monoclinic Ga2TaNbO8 in #3 | SevenNet-0+D3(BJ) (machine-learned potential) | incompressibility: 190 GPa
tetragonal TiCdGa2 in #123 | DFT-PBEsol | incompressibility: 105 GPa
tetragonal Fr2NaScBr2Cl4 in #139 | DFT-PBEsol | incompressibility: 20 GPa
orthorhombic Ti2Rh4SiGe in #65 | HISS | incompressibility: 254 GPa